We ran HSE06 on PdPtSi4 (space group Fdd2) and found that its cell volume per atom is 15.7 Å³ per atom.
We ran MS-PBEl on a (11-20)-oriented surface of SrBeSbH (space group P3m1) (16.8 Å film) and found that its theoretical E_gap is 1.36 eV.
When a (100)-oriented surface of TiNbCN (space group C2/m) (8.7 Å film) is calculated with r2SCAN+rVV10, the density of states within about 0.2 eV of the Fermi energy is 0.399 states/eV per atom.
We ran r2SCAN+D3(BJ) on a neutral lithium interstitial defect (Li(i)) in selenium (Se) (space group P212121) (32-atom cell, from the pure elements) and found that its formation energy E_f is -1.32 eV.
We ran r2SCAN+SOC on a substitutional cadmium impurity at the magnesium site (Cd(Mg)) (next to 4 Au, 4 Ir and 6 Mg) in Mg3IrAu2 (space group P4/mmm) (1 in 12) and found that its density of states within about 0.4 eV of the Fermi energy is 0.306 states/eV per atom.
We ran PBEsol on Cd2HgTe3 (space group Imm2) (remark: doubtful: the gap is so narrow that the bands may be crossed or inverted) and found that its theoretical min. direct gap is 0.142 eV.
We ran MS-PBEl on a substitutional arsenic impurity at the germanium site (As(Ge)) in YFe2Ge2 (space group I4/mmm) (10% As) and found that its density of states within about 0.4 eV of the Fermi energy is 0.558 states/eV per atom, its spin polarization around the Fermi energy is -33.07 % and its highest spin magnetic moment among all atomic sites is 1.046 Bohr magnetons.
We ran r2SCAN on a (10-10)-oriented surface of ZnRhF6 (space group R-3) (4.3 Å film) and found that its average nearest-neighbor distance is 1.889 Å, its distance between the top and bottom atomic planes of the slab is 4.852 Å and its minimum interatomic distance is 1.773 Å.